neutral Na atom interacting with a neutral W atom in vacuum, lowest electronic state found, relative to the separate atoms by scalar-relativistic Hartree-Fock (remark: not checked against measurements; lacks spin-orbit coupling, which matters here) → interatomic potential at 2.6 Å 0.343 eV
an isolated pair of neutral Ge and Kr atoms, lowest electronic state found, relative to the separate atoms by scalar-relativistic Hartree-Fock (remark: not checked against measurements) → interatomic potential at 0.25 Å 11654.9 eV, interatomic potential at 0.3 Å 7518.0 eV, interatomic potential at 0.35 Å 5025.0 eV, interatomic potential at 0.4 Å 3524.2 eV, interatomic potential at 0.45 Å 2516.3 eV, interatomic potential at 0.5 Å 1838.7 eV